Computed values

AuClFrI2(100) [I4/mmm, tetragonal] (4.1 Å thin film) was studied in HSE06, where its calculated VBM–CBM gap equals 1.62 eV. Within BEEF-vdW, Al substituting for Ga (next to 8 Ga and 4 Hf) in HfZrGa6 [P4/mmm] (1 in 24) is found to have a density of states N(E) averaged over approximately EF ± 0.4 eV of 0.402 states/eV per atom. La2Ni4P3(100) [I-4m2, tetragonal] (5.9 Å thin film) was studied in r²SCAN+rVV10, where its work function equals 3.76 eV. Within r²SCAN-L, Cl3CsGa(010) [P-1, triclinic] (13.3 Å thin film) is found to have a calculated VBM–CBM gap of 4.12 eV. CrNi5 [P-62m, hexagonal] was studied in r²SCAN (remark: doubtful; without LO-TO splitting), where its ω_max(Γ) equals 291 cm^-1. InNaS4Zn2 [Cm, monoclinic] was studied in PBEsol, where its mean interatomic distance between zinc and its 4 nearest neighbouring atoms equals 2.369 angstrom. CuLa3(100) [Pnma, orthorhombic] (10.5 Å thin film) was studied in r²SCAN+SOC (remark: doubtful: it includes the strain energy of another functional's geometry), where its surface energy σ equals 0.87 J/m^2. Within PBEsol, Br5InK4(001) [I4/m, tetragonal] (9.8 Å thin film) is found to have a surface energy σ of 0.11 J/m^2.